First-principles data

1. tungsten trioxide in P4/mmm, #123, neutral O interstitial, (001) biaxial strain ε = +2%, 32-atom cell, O-rich limit: WC (remark: doubtful: it includes the strain energy of another functional's geometry) E_f 2.9 eV
2. Al3InN3P in Cm, #8, neutral N interstitial, 24-atom cell, μi = μi(pure element): DFT (PBEsol) E_f 1.0 eV